DFT results

gas-phase DI channel e⁻ + TaHCl2 → 2e⁻ + TaCl2⁺ + H by PBE0-D3(BJ)//ωB97X-D3(BJ) (remark: not checked against measurements) → 0 K thermochemical limit for the reaction 10.73 eV
gas-phase reaction TeMe2 + H2O → TeMe(OH) + CH4 by ωB97M(2)//PBE0-D3(BJ) (remark: not checked against measurements) → ΔH_rxn at 298 K 13.2 kJ mol⁻¹
baddeleyite-type hafnia, hafnium–oxygen divacancy (V_{Hf}–V_{O}), charge -1, spin 1/2, on the O site with 3 Hf at a mean 2.08 Å, about C1 symmetry, nucleus: Hf with 7 O at 2.04 to 2.26 Å, 4.6 Å from the atom with the most spin by DD-PBE0 on HSE06 geometries (remark: this charge is never the stable one) → Voronoi spin population of the atom 0.002 electrons
the reaction Ru(acac)3* → Ru(acac)2* + acac* on Ru(0001), acac: acetylacetonate by rev-vdW-DF2 (remark: DFT didn't follow the whole path) → TS Ru···O distance (bond cleavage) 2.08 Å, imaginary frequency of the transition state (magnitude, rigid slab) 42 cm-1, q_ads(TS), net Bader charge -1.25 e, zero-point energy correction to the forward activation energy 0.01 eV
gaseous B(OiPr)3 by PBE0-D3(BJ) → interatomic distance between the central boron atom and the oxygen atom of the ligand 1.364 Å, IAO partial charge of the central B atom 0.66 e, QTAIM charge on the central B 2.38 e
bare Co(0001) surface, surface Co atom (bonded to 9 Co, and to As of the adsorbate; level with the adsorbate-free surface's top heavy atom; one of 2 alike) beside reacted AsH3 (split into As (on Co) and 3 × H (on Co)), surface coverage 1.19 nm⁻² by r2SCAN+rVV10 (remark: other products may be lower) → Co-Co bond length (min) 2.40 Å, largest bonded Co–Co distance 2.57 Å, substrate–adsorbate bond distance d(Co–As) 2.29 Å
Si(111), with one H on each top Si atom, etch step (*Si)SiCl3 + Cl2(g) → *SiCl + SiCl4(g) (Cl2 breaking the last Si-Si back bond; once the site has reacted with 2 HCl), 1.15 nm² cell by ωB97M-V//r2SCAN+rVV10 (remark: not checked against measurements) → energy of the separated products relative to the separated reactants -3.40 eV
Mo(NH3)Br2* dissociation to MoBr2* + NH3* on β-Mo2N(001) (Mo/N termination) by harmonic transition-state theory on RPBE//rev-vdW-DF2 → log10(k_f/s⁻¹) at 200 °C 3.6, log10(k_f/s⁻¹) at 300 °C 5.3, log10(k_f/s⁻¹) at 400 °C 6.5
alpha-aluminum oxide, interstitial Cu (Cu_{i}), charge +3, spin 1, about S6 symmetry, nucleus: Al with 6 O at 1.81 to 2.12 Å, 3.73 Å from the atom with the most spin, mean of 6 alike by DD-PBE0 on HSE06 geometries → aluminum-27 nuclear quadrupole coupling eQV_zz/h 4.13 MHz, Voronoi spin population of the atom 0.002 electrons
Si dangling bond (backed by three Si) near the interface of HfO2/nitrided SiO2 on Si(001), 0.5 Å inside the Si from interface 4, where its bottom (001) surface meets SiO2 by DFT-HSE06 (remark: one site in one model; shallow levels aren't counted) → stable defect charge at E_F − E_V = 0, with E_V that of Si 1 e, thermodynamically stable charge state for E_F at the Si CBM -1 e
oxygen vacancy in amorphous In–Ga–Zn–O (In:Ga:Zn = 1:4:1), model 3 (174 atoms/cell) by DD-PBE0 + transition-state theory with r2SCAN prefactors (remark: a learned potential made the glass; not checked against measurements) → activation energy for defect diffusion (charge +2, 100–400 °C) 1.51 eV, log10 of the pre-exponential factor of the diffusion coefficient in cm²/s, q = +2, from 100 to 400 °C -1.2
isolated system of one neutral zirconium atom and one neutral silver atom, lowest-energy electronic solution found, vs. two non-interacting atoms by scalar-relativistic Hartree-Fock (remark: not checked against measurements) → E_int at R = 1.3 Å 55.53 eV, E_int at R = 1.4 Å 37.08 eV, E_int at R = 1.5 Å 25.16 eV, E_int at R = 1.6 Å 17.32 eV, E_int at R = 1.8 Å 8.524 eV, E_int at R = 2 Å 4.064 eV